Calculated properties

P on Si's site with added H near the interface of HfO2/SiO2 on Si(001), 2.1 Å into the Si from interface 1, the upper (001) face of Si against SiO2 by HSE (remark: one site in one model) → net spin moment (charge state +1) 1 μB, largest Hirshfeld spin of one atom, on Si (charge state +1) 0.34 μB
interstitial H near the interface of SiO2 on Si(111), 0.1 Å into the amorphous SiO2 from interface 1, bonded to 2 Si at charge +1, bonded to 1 Si at charge -1 by HSE (remark: one site in one model) → net spin moment (charge state 0) 1 μB, length of the H atom's shortest bond, to Si (charge state 0) 1.490 Å, intrinsic atomic orbital (IAO) charge of the H atom (charge state 0) -0.10 e, largest Hirshfeld spin of one atom, on Si (charge state 0) 0.44 μB
C substituting for O, with extra H, close to the interface of amorphous Al₂O₃ with bixbyite-type In₂O₃(001), distance from interface 1 into the amorphous Al₂O₃: 0.4 Å by HSE (remark: one site in one model) → net spin moment (charge state +3) 0.00 μB
O vacancy with added H near the HfO₂/Si(001) interface, 1.1 Å into amorphous HfO₂ from interface 1, the upper Si(001) face against HfO₂ by HSE (remark: one site in one model) → net spin moment (charge state +1) 0.00 μB, length of the H atom's shortest bond, to Si (charge state +1) 1.553 Å, intrinsic atomic orbital (IAO) charge of the H atom (charge state +1) -0.24 e
vacant Ga site holding 2 added H near the interface between amorphous Al₂O₃ and the amorphous InGaZnO₄ beneath it, distance from interface 1 into the amorphous InGaZnO₄: 2.2 Å by HSE (remark: one site in one model) → net spin moment (charge state +3) 2 μB, largest Hirshfeld spin of one atom, on O (charge state +3) 0.96 μB
a Ge dangling bond (backed by three Ge) with N in place of the Ge near the interface of GeO2 on Ge(001), 1.5 Å into the Ge from interface 2 by HSE (remark: one site in one model) → net spin moment (charge state 0) 0.00 μB, length of the N atom's shortest bond, to Ge (charge state 0) 1.865 Å, intrinsic atomic orbital (IAO) charge of the N atom (charge state 0) -0.90 e
H_i near the Si₃N₄/GaN interface, both polar faces of GaN, 4.9 Å into GaN from interface 2, N face (0001̄) of GaN against Si₃N₄, bonded to 1 N at charge +1 and to 3 Ga at charge -1 by HSE (remark: one site in one model) → net spin moment (charge state +1) 0.00 μB, length of the H atom's shortest bond, to N (charge state +1) 1.006 Å, intrinsic atomic orbital (IAO) charge of the H atom (charge state +1) 0.25 e
N on O's site near the interface of amorphous HfO2 on amorphous InGa3Zn2O8, 2.3 Å into the amorphous InGa3Zn2O8 from interface 1, at a site bonded to 2 Ga + 1 In by HSE (remark: one site in one model) → net spin moment (charge state +3) 0.00 μB, length of the N atom's shortest bond, to O (charge state +3) 1.390 Å, intrinsic atomic orbital (IAO) charge of the N atom (charge state +3) -0.12 e
missing oxygen atom near the interface of o-HfO₂(100) on a-SiO₂, 0.3 Å into orthorhombic HfO₂ from interface 1, site bonded to 2 Hf + 1 Si by HSE (remark: one site in one model) → net spin moment (charge state -2) 0.00 μB, shortest distance across the vacancy, Si-Hf (charge state -2) 2.59 Å
an N vacancy with added O near the interface of Si3N4 on the polar faces of Al0.25Ga0.75N, 1.2 Å into the amorphous Si3N4 from interface 1, the metal face, (0001), of Al0.25Ga0.75N against Si3N4 by HSE (remark: one site in one model) → net spin moment (charge state +1) 0.00 μB, length of the O atom's shortest bond, to Si (charge state +1) 1.743 Å, intrinsic atomic orbital (IAO) charge of the O atom (charge state +1) -0.81 e
a Si dangling bond (backed by two C and one N) with added OH near the interface of nitrided SiO2 on 4H-SiC(11-20), 0.7 Å into the 4H-SiC from interface 2 by HSE (remark: one site in one model; its depth differs with its charge) → net spin moment (charge state 0) 0.00 μB
Ga vacancy with added H near the interface of amorphous SiO2 on β-Ga2O3(-201), 2.5 Å from interface 1 on the β-Ga₂O₃ side by HSE (remark: one site in one model) → net spin moment (charge state -1) 1 μB, length of the H atom's shortest bond, to O (charge state -1) 0.988 Å, intrinsic atomic orbital (IAO) charge of the H atom (charge state -1) 0.40 e, largest Hirshfeld spin of one atom, on O (charge state -1) 0.75 μB